First-principles data

When B4 Bi2 Hf8 Pb3 Tl3 (space group Pmm2) (no spin) is calculated with r²SCAN+rVV10, the heat of formation is -0.45 eV/atom.

We ran r²SCAN+rVV10 on B2 Ba2 Mg1 O6 (space group R-3m) and found that its heat of formation is -3.08 eV/atom.

We ran r²SCAN+U on molybdenum(IV) oxide (MoO2) (space group Pbcn) and found that its heat of formation is -2.00 eV/atom. Experimentally, MoO2 (P21/c) has a formation enthalpy of -588.9 kJ/mol (298 K).

When Cu1 O6 Ru2 (space group Immm) is calculated with r²SCAN+U, the heat of formation is -1.04 eV/atom.

We ran DFT-r2SCAN on Sr8Ti7GeO24 (space group Pm-3m) and found that its heat of formation is -3.33 eV/atom.

When N24 P7 Re1 Zn16 (space group Pm) is calculated with r²SCANh, the heat of formation is -0.49 eV/atom.

When manganese(IV) oxide (MnO2) (space group Pnma) is calculated with r²SCAN+rVV10, the heat of formation is -2.07 eV/atom. In the lab, MnO2 (β, P42/mnm) shows a formation enthalpy of -520 kJ/mol (298.15 K).

When Ag2 Al5 Ti1 (space group P4/mmm) is calculated with DFT-r2SCAN, the heat of formation is -0.23 eV/atom.

We ran r²SCAN+rVV10 on ordered Sn0.0625Ge0.25Si0.6875 (space group F-43m) and found that its heat of formation is 0.05 eV/atom.

When C8 Hf7 Th1 (space group Fm-3m) is calculated with DFT (LDA), the heat of formation is -0.79 eV/atom.

We ran rev-vdW-DF2 on titanium triselenide (TiSe3) (space group P2_1/m) and found that its heat of formation is -0.86 eV/atom.

We ran DFT-r2SCAN on Li8Ba3Ca3Si4N12 (space group P2) and found that its heat of formation is -1.05 eV/atom.

We ran DFT-r2SCAN on HfSn3O8 (space group P2/m) and found that its heat of formation is -2.34 eV/atom.

We ran r²SCAN+rVV10 on Ag1 Sc1 Si1 (space group F-43m) and found that its heat of formation is -0.38 eV/atom.

When Cd4 O9 Ta2 (space group Cc) is calculated with DFT-r2SCAN, the heat of formation is -2.15 eV/atom.

We ran DFT-HSE06 on Ag1 In1 S4 Zn2 (space group Pc) and found that its heat of formation is -0.76 eV/atom.

When Cs1 Sc3 Se6 Th2 (space group R-3m) is calculated with DFT-r2SCAN, the heat of formation is -1.76 eV/atom.

When silver(III) fluoride (AgF3) (space group P3_221) is calculated with DFT-r2SCAN, the heat of formation is -1.15 eV/atom.

When Ge1 Ni2 Sb1 (space group P-6m2) is calculated with DFT-r2SCAN, the heat of formation is -0.22 eV/atom.

When Li3Ag5Cd8In8S24 (space group P2) is calculated with DFT-r2SCAN, the heat of formation is -0.77 eV/atom.

We ran r²SCANh on Bi12 In19 Ir1 O48 (space group P-1) and found that its heat of formation is -1.49 eV/atom.

When HfZrO4 (space group P2/c) is calculated with DFT-r2SCAN, the heat of formation is -3.74 eV/atom.

When Y7As3Se6 (space group R-3) is calculated with DFT-r2SCAN, the heat of formation is -2.05 eV/atom.

When Ga4 Ni3 Sb1 (space group R3m) is calculated with DFT-r2SCAN, the heat of formation is -0.31 eV/atom.